cooperite (PtS) by HSE -> theoretical Eg^dir 1.810 eV [experiment: band gap = 0.64 eV (thermal gap)]
HgZnSeTe (R3m) by r²SCAN -> mean atomic volume 28.8 Å³/atom